Simulation summary

| formula | space group | case | method | remark | result |
|---|---|---|---|---|---|
| orthorhombic ordered InAs$_{0.375}$Sb$_{0.625}$ | C222 | under uniaxial strain of -0.8% in the [100] direction | r2SCAN | - | maximum distance from As to its first-shell neighbors 3.190 Å; average Poisson strain 0.190 % |
| monoclinic Ga$_{2}$Al$_{4}$N$_{3}$As$_{3}$ | Cm | under uniaxial strain of -1% in the [010] direction | r2SCAN | - | maximum distance from As to its first-shell neighbors 2.492 Å; average Poisson strain 0.311 % |
| monoclinic In$_{3}$Al$_{2}$As$_{2}$Sb$_{3}$ | Cm | (001) plane strained biaxially by +2% | HSE06 | - | maximum distance from As to its first-shell neighbors 2.688 Å; strain along the (001) plane normal -1.655 % |
| WMoP2As2 | Cm, no. 8 | (010) plane strained biaxially by +2.25% | r2SCAN | - | maximum distance from As to its first-shell neighbors 2.695 Å; strain along the (010) plane normal -1.344 % |
| monoclinic BiAs$_{7}$S$_{12}$ | Pm | (010) plane strained biaxially by -1.6% | r²SCAN+D3(BJ) | - | maximum distance from As to its first-shell neighbors 2.688 Å; strain along the (010) plane normal 0.568 % |
| monoclinic As$_{3}$N$_{5}$ | C2/c | external pressure of 10 GPa | r2SCAN | doubtful: the cell's symmetry or starting geometry may have kept it from a lower structure | maximum distance from As to its first-shell neighbors 1.906 Å; dilatation ΔV/V -18.57 % |
| monoclinic WAs$_{2}$ (tungsten diarsenide) | C2/m | (001) plane strained biaxially by +2.4% | r2SCAN | - | maximum distance from As to its first-shell neighbors 3.020 Å; strain along the (001) plane normal -1.579 % |
| monoclinic In$_{3}$GaAl$_{4}$SbAs$_{7}$ | Pm | (100) plane strained biaxially by +2.4% | HSE06 | - | maximum distance from As to its first-shell neighbors 2.661 Å; strain along the (100) plane normal -1.921 % |
| orthorhombic In$_{3}$Al$_{2}$Sb$_{2}$As$_{3}$ | Imm2 | (010) plane strained biaxially by +2% | r2SCAN | - | maximum distance from As to its first-shell neighbors 2.682 Å; strain along the (010) plane normal -1.190 % |
| In3GaAs2Sb2 | Pmm2 | +1.5% biaxial strain in the (001) plane | r2SCAN | - | maximum distance from As to its first-shell neighbors 2.680 Å; strain along the (001) plane normal -1.569 % |
| monoclinic Sb$_{2}$AsS$_{2}$ | C2/m | (100) plane strained biaxially by +3% | HSE06+D3 | - | maximum distance from As to its first-shell neighbors 2.704 Å; strain along the (100) plane normal -1.618 % |
| monoclinic Cd$_{2}$Sn$_{2}$AsSb$_{3}$ | C2 | (100) plane strained biaxially by -0.75% | r2SCAN | - | maximum distance from As to its first-shell neighbors 2.663 Å; strain along the (100) plane normal 0.892 % |
| monoclinic BeAs$_{2}$ | C2/c | (001) plane strained biaxially by +0.8% | HSE06 | - | maximum distance from As to its first-shell neighbors 2.437 Å; strain along the (001) plane normal -0.571 % |
| monoclinic AlAsS$_{2}$ | P2/c | external pressure of 6 GPa | r2SCAN | - | maximum distance from As to its first-shell neighbors 2.471 Å; dilatation ΔV/V -6.520 % |
| Al4PAsSb2 | Cm | -1.5% uniaxial strain along [001] | HSE06 | - | maximum distance from As to its first-shell neighbors 2.486 Å; average Poisson strain 0.382 % |
| orthorhombic Mg$_{2}$ZnAs$_{2}$ | Ibam | - | r2SCAN | - | maximum distance from As to its first-shell neighbors 2.953 Å |
| Rb2SrCaAsP | Pm | +3% uniaxial strain along [100] | HSE06 | - | maximum distance from As to its first-shell neighbors 3.516 Å; average Poisson strain -0.873 % |
| monoclinic Sr$_{2}$AuAsO$_{6}$ | C2/m | (010) plane strained biaxially by -1.5% | HSE06 | - | maximum distance from As to its first-shell neighbors 1.894 Å; strain along the (010) plane normal 1.212 % |
| orthorhombic La$_{4}$AsPTe$_{2}$ | Pmm2 | (001) plane strained biaxially by -1% | r2SCAN | - | maximum distance from As to its first-shell neighbors 3.134 Å; strain along the (001) plane normal 0.783 % |
| orthorhombic ordered AlP$_{0.5}$As$_{0.5}$ | Pmn2$_{1}$ | under uniaxial strain of +2.4% in the [010] direction | PBEsol | - | maximum distance from As to its first-shell neighbors 2.476 Å; average Poisson strain -0.603 % |
| monoclinic B$_{5}$N$_{3}$As$_{2}$ | Cm | (001) plane strained biaxially by -2% | r2SCAN | - | maximum distance from As to its first-shell neighbors 2.068 Å; strain along the (001) plane normal 0.865 % |
| alpha-arsenic tritelluride | C2/m | under uniaxial strain of +2% in the [001] direction | r²SCAN+D3(BJ) | - | maximum distance from As to its first-shell neighbors 2.997 Å; average Poisson strain -0.372 % |
| monoclinic TeAsI | P2$_{1}$/m | (100) plane strained biaxially by -1.2% | HSE06+D3 | - | maximum distance from As to its first-shell neighbors 3.180 Å; strain along the (100) plane normal 1.559 % |